DFT results

Calculations on the (10-10) surface of Sc3Cu4Si2 [P-62m] (21.9 Å film) with r²SCAN yield a surface energy of 1.9 J/m². Calculations on a (0 1 0)-oriented surface of Rb2In2As2O [C2/m, No. 12] (10.7 Å thin film) with MACE-MPA-0 (machine-learned potential) yield a surface energy of 0.4 J/m². Calculations on a (1 1 0)-oriented surface of Fe2Pt3Ni [P4/mmm, No. 123] (7.6 Å thin film) with EAM (force field) yield a surface energy of 2.6 J/m². Calculations on a (11-20)-oriented surface of MgYAlGe2 [P3m1, No. 156] (6.4 Å thin film) with r2SCAN+SOC (remark: doubtful: it includes the strain energy of another functional's geometry) yield a surface energy of 1.2 J/m².